According to HSE06, a C vacancy near the interface of nitrided SiO₂ on the polar faces of 4H-SiC (5.8 Å into the 4H-SiC from interface 2, the C face, (000-1), of 4H-SiC against nitrided SiO2, at a site bonded to 4 Si) (remark: one site in one model; a metastable level; this method missed its lab check) has a trap energy ET − EV for the 0/-1 transition, with EV of 4H-SiC of 2.82 eV, an ε(0/-1) relative to the conduction band minimum of 4H-SiC, measured downward of 0.31 eV, an ε(0/-1) − E_VBM, a-SiO₂ of 5.16 eV, a thermodynamic transition level (0/-1), energy below the conduction band minimum of amorphous SiO₂ of 2.31 eV, a trap energy ET − EV for the -1/-2 transition, with EV of 4H-SiC of 2.75 eV and an ε(-1/-2) relative to the conduction band minimum of 4H-SiC, measured downward of 0.38 eV.